Q: What does GGA-PBEsol give for rhombohedral Zn2ScAl3O8 (R-3m)?
A: The heat of formation is -2.7 eV/atom.

Task: estimate the r²SCAN result for tetragonal Cs2Mg2PBi (P4mm).
Answer: heat of formation -0.7 eV/atom

Task: estimate the HSE result for triclinic Ba4As9P3 (P1).
Answer: heat of formation -0.7 eV/atom

Q: What does r²SCAN+D3(BJ)-ATM give for rhombohedral NbBSe (R-3m)?
A: The heat of formation is -0.9 eV/atom.

Task: estimate the r²SCAN-L result for trigonal TlCdRhI6 (P312).
Answer: heat of formation -0.7 eV/atom

Task: estimate the r²SCAN result for monoclinic Li2AcInSe3S (Cm).
Answer: heat of formation -1.5 eV/atom

Q: What does HSE give for IrNiPb4 (P4/mmm)?
A: The heat of formation is 0.1 eV/atom.

Q: What does LDA give for GaNbO4 (C2/m) (remark: doubtful: it includes the strain energy of another functional's geometry)?
A: The heat of formation is -2.6 eV/atom.